Calculated properties

Within r2SCAN shifted to the HSE06 gap, La$_2$AcGaN$_4$ in Cmcm, no. 63 is found to have an a-axis refractive index at 589 nm of 2.93, a n$_b$(589 nm) of 3.04 and a refractive index along the c axis at 589 nm of 2.77. C$_2$H$_8$Cl$_5$Hg$_2$N in P2$_1$/c, no. 14 was studied in r2SCAN+rVV10 shifted to the HSE06 gap, where its 589 nm refractive index for polarization 6° off the c-axis equals 1.80, its n$_b$(589 nm) equals 1.81 and its index of refraction at 589 nm approximately perpendicular to the bc-plane equals 1.92. NaLi2RhCl6 in R3, No. 146 was studied in r2SCAN shifted to the HSE06 gap, where its real part of the refractive index at 589 nm with the electric field perpendicular to c equals 1.94 and its refractive index along the c axis at 589 nm equals 1.95. Within r2SCAN+rVV10 shifted to the HSE06 gap, Pu$_2$H$_2$Br$_3$Cl in P3m1, no. 156 is found to have a real part of the refractive index at 589 nm with the electric field perpendicular to c of 2.09 and a refractive index along the c axis at 589 nm of 1.98. Within r2SCAN+rVV10 shifted to the HSE06 gap, In$_2$S$_3$ in Cmc2$_1$, no. 36 is found to have an a-axis refractive index at 589 nm of 2.68, a n$_b$(589 nm) of 2.65 and a refractive index along the c axis at 589 nm of 2.76. Experimentally, In2S3 (γ, P-3m1) has a refractive index of 2.84 (300 K, Sb-doped) and a refractive index of 3.06 (300 K, As-doped). Within r2SCAN+U shifted to the HSE06 gap, SrBiFeO$_4$ in P2$_1$/m, no. 11 is found to have a n$_b$(589 nm) of 2.03, a refractive index at 589 nm for light polarized nearly perpendicular to the ab plane of 2.06 and a RI at 589 nm (vibration direction 7° from a) of 2.10. Within r2SCAN shifted to the HSE06 gap, Ra$_2$CuScO$_4$ in P4/mmm, no. 123 is found to have a real part of the refractive index at 589 nm with the electric field perpendicular to c of 2.11 and a refractive index along the c axis at 589 nm of 2.15. Within r2SCAN+rVV10 shifted to the HSE06 gap, Zn$_3$I$_2$Cl$_4$ in P$\bar{4}$m2, no. 115 is found to have a real part of the refractive index at 589 nm with the electric field perpendicular to c of 1.97 and a refractive index along the c axis at 589 nm of 1.98.